DFT results

* monoclinic Na$_4$Ag$_2$ICl$_5$ (space group C2/m, No. 12): DFT (PBEsol) speed of sound (shear waves, polycrystal) 1.799 km/s, elastic Debye temperature θ$_D$ 212.0 K
* orthorhombic Fr$_3$KBrCl$_3$ (space group Amm2, No. 38): DFT (PBEsol) speed of sound (shear waves, polycrystal) 1.198 km/s, elastic Debye temperature θ$_D$ 115.0 K